First-principles data

Formula  Space group  Case  Method  Remark  Result
Nb3Mn3ZnSi2  P-62m  (20-21) surface  r²SCAN  -  surface energy 2.1 J/m2
orthorhombic niobium nitride Nb3N  C222_1  -  PBEsol  -  shear modulus 71 GPa; Young's modulus 192 GPa
orthorhombic MnO2 (manganese dioxide)  Pbcn  (221) surface  r²SCAN+U  -  surface energy 1.5 J/m2
monoclinic strontium bismuth oxide Sr3BiO5  Pm  -  r²SCAN  -  calculated least direct gap 2.09 eV
Pt2TeSe4  C2/m  -  r²SCAN+rVV10  -  calculated band gap 0.0 eV
monoclinic C5H4  Cm  -  rev-vdW-DF2  -  volume 8 Å³/atom
tetragonal Br3Mg2PSn  P4/nmm  -  r²SCAN+rVV10  -  formation energy -0.9 eV/atom
monoclinic vanadium gold phosphide V2Au3P3  C2/m  -  r²SCAN+rVV10  -  density 10.83 g/cm³; energy above competing phases 62 meV/atom; cohesive energy 4.43 eV/atom; states at Fermi level 0.25 per eV per atom
GeWTe3  P-1  -  r²SCAN+rVV10  -  net magnetic moment 0.0 μB/atom
monoclinic BaVO(H2PO4)(PO4)·H2O  P2_1/c  -  r²SCAN+U  the magnetic order is undecided  largest atomic moment 0.72 μB; magnetisation 0.06 T; lead of parallel spins over the best other order 0.0 meV per magnetic atom
trigonal Rb3S2Se  P321  -  HSE06  -  calculated least direct gap 2.50 eV; calculated band gap with spin-orbit coupling 2.21 eV
triclinic CrGaGeS5  P-1  -  r²SCAN+rVV10  -  formation energy -0.7 eV/atom